Simulation summary

Q: What does CCSD(T) embedded in RPA+ give for Sb hopping between interstitial positions in 3C-SiC (charge state +3) (remark: r2SCAN's barrier changed by -0.59 eV from the smaller supercell to the larger, so it may not be converged in the cell's size; In r2SCAN a form with the displaced host atom further from the guest, or the host further rearranged, lies up to 0.5 eV below the lowest compact form; The region's orbitals weren't clearly set apart from the rest in both structures, so the two regions may not be alike; this method missed its lab check)?
A: The activation energy for 3D migration is 3.55 eV.